TASK run on Al_In defect near the interface between amorphous Al₂O₃ and the amorphous In₃GaZn₂O₈ beneath it, 0.1 Å from interface 1 on the amorphous Al₂O₃ side (remark: one site in one model; one charge is only metastable; the glass itself may hold the carrier; the same calculation in HSE06 missed its lab check) finished: ε(+2/+1) − E_VBM, a-In₃GaZn₂O₈ = -0.20 eV, ε(+2/0) − E_VBM, a-In₃GaZn₂O₈ = -0.23 eV, ε(+1/0) − E_VBM, a-In₃GaZn₂O₈ = -0.26 eV
TASK run on near-interfacial H_i defect in an a-HfO₂/a-In₃GaZn₂O₈ stack, depth of 3.6 Å in amorphous In₃GaZn₂O₈ from interface 2, 1 O neighbor(s) in charge state +1, 1 Ga and 1 In neighbor(s) in charge state -1 (remark: one site in one model; one charge is only metastable; the glass itself may hold the carrier; its depth differs with its charge; the same calculation in HSE06 missed its lab check) finished: ε(+1/-1) − E_VBM, a-In₃GaZn₂O₈ = 2.53 eV